{"formula": "Al₃CaZn", "sg": "I4mm, No. 107", "xc": "DFT-PBEsol", "resistivity at 300 K [μΩ cm]": 10.3}
{"formula": "Cu2Al3", "sg": "P-3m1", "xc": "DFT-r2SCAN", "resistivity at 300 K [μΩ cm]": 6.6}
{"formula": "LaNiSi2", "sg": "R3m", "xc": "DFT-PBEsol", "resistivity at 300 K [μΩ cm]": 39.8}
{"formula": "ZrRuRhGa", "sg": "F-43m", "xc": "DFT-r2SCAN", "remark": "doubtful", "resistivity at 300 K [μΩ cm]": 17.6}
{"formula": "Al₆CuSi₂", "sg": "P6̄2m, No. 189", "xc": "DFT-PBEsol", "resistivity at 300 K [μΩ cm]": 11.5}
{"formula": "TaTi2MoCo2", "sg": "Fmm2", "xc": "DFT-PBEsol", "resistivity at 300 K [μΩ cm]": 86.5}
{"formula": "tungsten aluminum boride", "sg": "Cmcm, No. 63", "xc": "DFT-PBEsol", "resistivity at 300 K [μΩ cm]": 19.7}
{"formula": "Heusler TiCu2In", "sg": "Fm-3m", "xc": "DFT-r2SCAN", "resistivity at 300 K [μΩ cm]": 18.6}
{"formula": "ordered Ta₀.₆₂₅Nb₀.₃₇₅", "sg": "P4/mmm, No. 123", "xc": "DFT-r2SCAN", "resistivity at 300 K [μΩ cm]": 18.3}
{"formula": "AlBaCuSi₂", "sg": "I4̄m2, No. 119", "xc": "DFT-PBEsol", "resistivity at 300 K [μΩ cm]": 42.5}
{"formula": "BaGa₂NiRh", "sg": "I4̄m2, No. 119", "xc": "DFT-r2SCAN", "resistivity at 300 K [μΩ cm]": 27.2}
{"formula": "CaGeTa", "sg": "P4/nmm, No. 129", "xc": "DFT-r2SCAN", "resistivity at 300 K [μΩ cm]": 40.9}
{"formula": "Al₇Cu", "sg": "Fm3̄m, No. 225", "case": "lattice parameters set to AgAl₇ values", "xc": "DFT-r2SCAN", "resistivity at 300 K [μΩ cm]": 7.7}
{"formula": "CuSr₂", "sg": "I4/mmm, No. 139", "case": "lattice parameters set to Sr₂Au values", "xc": "DFT-r2SCAN", "resistivity at 300 K [μΩ cm]": 24.3}
{"formula": "ZrTiB4", "sg": "P6/mmm", "xc": "DFT-PBEsol", "resistivity at 300 K [μΩ cm]": 5.6}
{"formula": "C₆HfNb₃Ta₂", "sg": "P3m1, No. 156", "case": "lattice parameters set to Ta₂Nb₃VC₆ values", "xc": "DFT-r2SCAN", "resistivity at 300 K [μΩ cm]": 22.9}